According to rev-vdW-DF2, an ordered monolayer of the phosphonic acid C11H26NO3P (R-PO(OH)2 → RPO3H* + H*, R = 11-aminoundecyl, H* on a surface anion) on adsorbate-free rutile-type SnO2(110) (4.66 molecules per nm², 2 per cell) (remark: sensitive to the slab's thickness; not every molecule is bonded to the surface; a proton has passed between the heads, so the equation gives their average form) has a total number of gauche linkages in the tails of 0 per cell, a mean number of surface anchoring bonds of 1 per molecule and an average O(molecule)–Sn(surface) bond distance of 2.08 Å. At the rev-vdW-DF2 level, an ordered monolayer of the alkene C20H40 (C-H* + R-CH=CH2 → C-CH2CH2R*, R = octadecyl) on diamond(111), with one H on each top C atom (3.65 molecules per nm², 1 per cell) shows a total number of gauche linkages in the tails of 0 per cell, a mean number of surface anchoring bonds of 1 per molecule and a bond length from the molecule's C to the surface's C of 1.58 Å. According to rev-vdW-DF2, an ordered monolayer of the thiol C18H38S (R-SH → RS* + ½ H2, R = octadecyl) on Co(0001) (clean surface) (3.81 molecules per nm², 1 per cell) has a total number of gauche linkages in the tails of 0 per cell, a mean number of surface anchoring bonds of 3 per molecule and an average S(molecule)–Co(surface) bond distance of 2.24 Å. At the rev-vdW-DF2 level, an ordered monolayer of the phosphonic acid C8H19O3P (R-PO(OH)2 → RPO3* + H2, R = octyl) on bare Pt(111) (3.75 molecules per nm², 1 per cell) shows a total number of gauche linkages in the tails of 0 per cell, a mean number of surface anchoring bonds of 3 per molecule and an average O(molecule)–Pt(surface) bond distance of 2.08 Å. At the rev-vdW-DF2 level, an ordered monolayer of the alcohol C10H5F17O (R-OH → RO* + H*, R = 1H,1H,2H,2H-perfluorodecyl, H* on a surface anion) on clean (101) facet of anatase-phase TiO2 (2.58 molecules per nm², 1 per cell) (remark: protons moved, so the layer isn't quite the equation's product) shows a total number of gauche linkages in the tails of 0 per cell, a mean number of surface anchoring bonds of 1 per molecule and a molecule–substrate bond length d(O–Ti) of 2.25 Å. According to rev-vdW-DF2, an ordered monolayer of the phosphonic acid C18H39O3P (R-PO(OH)2 → RPO3H* + ½ H2, R = octadecyl) on bare (0001) surface of θ-TaN ending in an Ta layer (3.84 molecules per nm², 2 per cell) (remark: a head's P has sunk onto the metal, so it's no plain phosphonate; a packing that reacted further is lower, so the layer may not last; a proton has passed between the heads, so the equation gives their average form) has a total number of gauche linkages in the tails of 0 per cell, a mean number of surface anchoring bonds of 3 per molecule and an average O(molecule)–Ta(surface) bond distance of 2.12 Å. According to rev-vdW-DF2, an ordered monolayer of the thiol C11H25NS (R-SH → RS* + ½ H2, R = 11-aminoundecyl) on Mo(110) (clean surface) (4.77 molecules per nm², 1 per cell) has a total number of gauche linkages in the tails of 0 per cell, a mean number of surface anchoring bonds of 3 per molecule and an average S(molecule)–Mo(surface) bond distance of 2.47 Å. According to rev-vdW-DF2, an ordered monolayer of the sulfonic acid C18H38O3S (R-SO3H → RSO3* + H*, R = octadecyl, H* on a surface anion) on bare rutile GeO2(110) (4.2 molecules per nm², 3 per cell) (remark: sensitive to the slab's thickness; not every molecule is bonded to the surface; protons moved, so the layer isn't quite the equation's product) has a total number of gauche linkages in the tails of 0 per cell, a mean number of surface anchoring bonds of 1.33 per molecule and an average O(molecule)–Ge(surface) bond distance of 2.03 Å.